Calculated properties

r²SCAN run on ordered In0.25Ga0.75P0.75As0.25 (11-20) surface (R3m), 9.9 Å thick layer finished: surface energy γ = 0.68 J/m²
PBEsol run on CrMn2Ga (P4/mmm) (remark: doubtful) finished: bulk modulus K = 228 GPa
PBEsol run on Mg3Ag12Al (P4/mmm), neutral Va_Ag defect (site 4 of 5), 32-atom supercell finished: electronic DOS in a window of about ±0.4 eV centered on the Fermi energy = 0.294 states/eV per atom
HSE03 run on PdAsS (P213), P substituting for S, 1 in 8 finished: electronic DOS in a window of about ±0.4 eV centered on the Fermi energy = 0.362 states/eV per atom
PBEsol run on In4Al3N7 (I-4m2) finished: enthalpy of formation = -0.56 eV/atom
r²SCAN run on MgHfPt2Bi2 (Fdd2), neutral Hf_i defect, 24-atom supercell finished: maximum change in position of a host atom = 0.238 Å
HSE06 run on Zr2InN (11-20) surface (R-3m), 9.8 Å thick layer finished: electronic DOS in a window of about ±0.2 eV centered on the Fermi energy = 0.334 states/eV per atom
PBEsol run on AuSnAs (11-20) surface (P3m1), 3.9 Å thick layer finished: electronic DOS in a window of about ±0.2 eV centered on the Fermi energy = 0.652 states/eV per atom
PBEsol run on MnCo2NiPt4 (Fmm2) finished: atomic volume = 13.2 Å³ per atom
HISS run on SrTiO3 (11-20) surface (R-3), 5.4 Å thick layer finished: conduction band minimum below the vacuum level = 1.40 eV; vs experimental value: SrTiO3 (Pm-3m): electron affinity = 3.9 eV
rev-vdW-DF2 run on ordered ZnGa2Se0.5S3.5 (Pm) finished: enthalpy of formation = -0.68 eV/atom
LDA run on Cs2BiF6 (Fm-3m), (111) surface, 5.4 Å film finished: theoretical VBM–CBM gap = 0.00 eV
HSE06 run on MgPd2As (Pnma), neutral Pd_Mg defect, 32-atom simulation cell, with respect to the elemental phases (remark: doubtful: it includes the strain energy of another functional's geometry) finished: formation energy = 1.24 eV
PBEsol run on In6P5As (100) surface (C2), 18.8 Å thick layer finished: ionization potential (IP) = 5.11 eV
HSE06 run on ordered Hf0.5Ti0.5Ge2 (110) surface (C2/m), 8.9 Å thick layer finished: electronic DOS in a window of about ±0.2 eV centered on the Fermi energy = 0.386 states/eV per atom
LDA run on Fe6Co5Ni (P-3m1) (remark: doubtful: it includes the strain energy of another functional's geometry) finished: enthalpy of formation = 0.05 eV/atom
r²SCAN run on CuAgBiO3 (Pc) finished: G_H = 27.87 GPa, Young's modulus (Voigt–Reuss–Hill average) = 74.69 GPa, frequency of the highest optical mode at Γ in the computed cell = 513.5 cm⁻¹, Hill-averaged Poisson ratio = 0.340, v_L (polycrystal) = 3.698 km/s, shear sound speed (polycrystalline) = 1.822 km/s
PET-OMat-S (machine-learned potential) run on ordered GeS0.125Se0.25Te0.625 (Pm), neutral Te_Se defect (3-fold site), 32-atom simulation cell, with respect to the elemental phases finished: formation energy = 0.25 eV
HSE06 run on RbCu2Br3 (Cmcm), I_Br defect (4-fold site), on 1 of 12 sublattice sites finished: unit-cell parameter a = 10.21 Å, b-axis lattice constant = 13.17 Å, lattice constant c = 5.426 Å, change in cell volume per atom = 1.367 %
r²SCAN run on TiTa2Se4 (110) surface (C2/m), 13.1 Å thick layer finished: theoretical VBM–CBM gap = 0.00 eV
PBEsol run on ordered W0.125Mo0.875 (R-3m), Nb_Mo defect (site 1 of 3), on 1 of 28 sublattice sites finished: electronic DOS in a window of about ±0.4 eV centered on the Fermi energy = 0.627 states/eV per atom
HISS run on TaRuCo2 (100) surface (I4/mmm), 5.5 Å thick layer finished: theoretical VBM–CBM gap = 0.00 eV
PBEsol run on SrGa2Al (Pnma), Sn_Al defect, on 1 of 8 sublattice sites finished: electronic DOS in a window of about ±0.4 eV centered on the Fermi energy = 0.307 states/eV per atom
GAM run on NbMo3S2Se6 (P-6m2), As_Se defect (site 3 of 3), on 1 of 18 sublattice sites (remark: doubtful: it includes the strain energy of another functional's geometry) finished: energy of substitution = 1.34 eV